Calculated properties

BeC4O4·4H2O in Cmcm was studied in r2SCAN+rVV10, where its energy separation ΔE to the next valence band equals 0.00 eV.